{"compound": "silicon", "system": "hydrogen interstitial paired with palladium on a lattice site, charge 0, spin 1/2, about C1 symmetry, nucleus: Pd with 1 H at 1.66 Å and 4 Si at 2.33 to 2.44 Å, part of the defect, 2.41 Å from the atom with the most spin", "method": "r2SCAN on HSE06 geometries", "remark": "transition-metal guests' couplings missed their lab check; the orbital term is left out, and may be large", "dipolar ¹⁰⁵Pd hyperfine coupling constant T (A∥ = A_iso + 2T) [MHz]": -21.1}